amorphous In-Ga-Zn oxide (In:Ga:Zn = 2:3:1), O atom (neighbours Zn at 1.97 Å (which has 4 O), In at 2.13 Å (5 O), In at 2.25 Å (6 O), In at 2.49 Å (4 O); 2.1 Å from the defect) at an O vacancy (charge +1; the missing O was bonded to 2 In and 1 Ga; nearest metals In at 1.7 Å, Ga at 1.8 Å, In at 2.5 Å, Ga at 2.9 Å and Zn at 3.0 Å); HSE06 on r2SCAN geometries (remark: not checked against measurements; a learned potential made the glass; this form is never the stable one in HSE06); isotropic ¹⁷O hyperfine coupling: -85.0 MHz; principal ¹⁷O hyperfine value (smallest in size): -72.0 MHz; principal ¹⁷O hyperfine value (middle in size): -72.0 MHz; principal ¹⁷O hyperfine value (largest in size): -112 MHz
amorphous-SiO2/β-Ga2O3(-201) stack, model's only O atom bonded to two Si and one Ga in the amorphous SiO2 in a stack; PBEsol on HSE06 geometries (remark: atoms' shifts narrowly missed their lab check; one small model of the interface; includes this model's interface dipole); initial-state O 1s binding-energy shift (relative to the mean line inside the β-Ga2O3): 0.87 eV
Cu atom dissolved interstitially in amorphous Zn2SiO4, Fermi energy at midgap; PBEsol on r2SCAN geometries (remark: not checked against measurements; a learned potential made the glass); most stable charge state: 1 e
Ta solute at the (10-13)[1-210] symmetrical tilt grain boundary in hcp Ru, 1 solute atom per 0.67 nm²; r2SCAN (remark: only its sign was checked against measurements; the host has moments that may be an artifact); Rice-Wang change in the work of separation per solute atom (negative if embrittling) (solute at its most stable site on either fracture surface): 0.21 eV; change in the work of separation per area (solute at its most stable site on either fracture surface): 0.05 J/m²
InGaZnO4 (amorphous, 6.9 surface OH per nm²), surface Zn atom (bonded to 4 O; 1.1 Å below the adsorbate-free surface's top heavy atom) beside intact adsorbed TiCl4, coverage = 0.86/nm2; r2SCAN ΔSCF on r2SCAN+rVV10 geometries (remark: its lab check passed, but had no case like this; one small patch, and a learned potential made the glass; the surface is metastable, as it has a lower form; its calibration, in a metal, may not carry over; a bond of the surface opens); core-level Zn 2p3/2 binding energy (from the vacuum level of the adsorbate-free surface, calibrated to one measured line): 1026.79 eV
Al(CH3)2I adsorbed on the Cu (111) facet; detailed balance with unit sticking on r2SCAN+rVV10//rev-vdW-DF2 (remark: the same calculation in rev-vdW-DF2 missed its lab check on binding energies); log10 of the desorption rate constant in s⁻¹ (200 °C): -4.1; log10 of the desorption rate constant in s⁻¹ (300 °C): -0.5; log10 of the desorption rate constant in s⁻¹ (400 °C): 2.0
atomic Ti overlayer on the N-Ti co-terminated (100) face of TiN, 1.07 nm² of surface per periodic cell; optB88-vdW//rev-vdW-DF2 (remark: not checked against measurements; lies above a mixture of thinner and denser layers in rev-vdW-DF2); mean formation energy per adsorbate (3.7 per nm², against Ti(s)): 0.84 eV; mean formation energy per adsorbate (5.6 per nm², against Ti(s)): 0.69 eV; mean formation energy per adsorbate (9.3 per nm², against Ti(s)): 0.34 eV
the gas-phase reaction CuCp(PF3) → CuCp + PF3; a collision-limit estimate on ωB97M-V//PBE0-D3(BJ) (remark: not checked against measurements; unsure, as CCSD(T) disagrees); log10 of an upper bound on the high-pressure rate constant in s⁻¹ (200 °C): 0.4; log10 of an upper bound on the high-pressure rate constant in s⁻¹ (300 °C): 3.7; log10 of an upper bound on the high-pressure rate constant in s⁻¹ (400 °C): 6.0